compound  system  method  remark  largest harmonic wavenumber of the hydrogen vibrations [cm⁻¹]  Bader charge of H [e]
interstitial H in non-crystalline Ga-Zn oxide of metal ratio Ga:Zn = 1:5  q = -1, d(H–Zn) = 1.56 Å, d_min(H···O) = 2.75 Å  r2SCAN meta-GGA  a learned potential made the glass; this method's wavenumbers just missed their lab check  1736  -0.40
interstitial H in amorphous InGaZnO4 (cooled at 3 K/ps)  charge -1, with H bonded to In at 1.75 Å, In at 1.91 Å, and 2.40 Å from the nearest O  r2SCAN meta-GGA  a learned potential made the glass; this method's wavenumbers just missed their lab check  1909  -0.41
interstitial H in amorphous In-Zn oxide (In:Zn = 1:3)  charge -1, with H bonded to Zn at 1.61 Å, In at 1.87 Å, and 2.42 Å from the nearest O  r2SCAN meta-GGA  a learned potential made the glass; this method's wavenumbers just missed their lab check  1642  -0.40
interstitial H in non-crystalline In-Ga oxide of metal ratio In:Ga = 1:5  q = -1, H–Ga = 1.59 Å, H–In = 2.34 Å, nearest O at 2.57 Å from H  r2SCAN meta-GGA  a learned potential made the glass; this method's wavenumbers just missed their lab check  1827  -0.44
interstitial hydrogen in amorphous indium gallium zinc oxide (In:Ga:Zn = 1:4:1)  q = -1, H–In = 1.85 Å, H–Ga = 1.86 Å, nearest O at 2.35 Å from H  r2SCAN meta-GGA  a learned potential made the glass; this method's wavenumbers just missed their lab check  1532  -0.48
V_O containing one H in amorphous In_2Ga_1Zn_1O_x  defect charge +1, H lying 2.76 Å from the closest O and bound to Zn at 1.74 Å and to In at 1.94 and 2.41 Å  r2SCAN meta-GGA  a learned potential made the glass; this method's wavenumbers just missed their lab check  1305  -0.49
single H trapped at an O vacancy in amorphous Ga–Zn–O with an Ga:Zn cation ratio of 1:1  total charge -1, r(H–Zn)₁ = 1.62 Å, r(H–Zn)₂ = 1.73 Å, r(H···O) = 2.57 Å to the nearest O  r2SCAN meta-GGA  a learned potential made the glass; this method's wavenumbers just missed their lab check  1778  -0.44
an O vacancy holding one H in amorphous In-Ga-Zn oxide (In:Ga:Zn = 4:1:1)  charge +1, with H bonded to Ga at 1.69 Å, Ga at 1.93 Å, In at 2.42 Å, and 2.60 Å from the nearest O  r2SCAN meta-GGA  a learned potential made the glass; this method's wavenumbers just missed their lab check  1465  -0.52
interstitial hydrogen in amorphous indium gallium zinc oxide (In:Ga:Zn = 2:1:3)  total charge -1, r(H–Zn)₁ = 1.67 Å, r(H–Zn)₂ = 1.69 Å, r(H···O) = 2.57 Å to the nearest O  r2SCAN meta-GGA  a learned potential made the glass; this method's wavenumbers just missed their lab check  1506  -0.45
V_O containing one H in amorphous In_10Ga_1Zn_1O_x  total charge -1, r(H–In)₁ = 1.76 Å, r(H–In)₂ = 2.25 Å, r(H···O) = 2.38 Å to the nearest O  r2SCAN meta-GGA  a learned potential made the glass; this method's wavenumbers just missed their lab check  1651  -0.37
an O vacancy holding one H in amorphous In-Zn oxide (In:Zn = 1:1)  charge -1, with H bonded to Zn at 1.71 Å, Zn at 1.74 Å, In at 2.35 Å, and 2.82 Å from the nearest O  r2SCAN meta-GGA  a learned potential made the glass; this method's wavenumbers just missed their lab check  1400  -0.49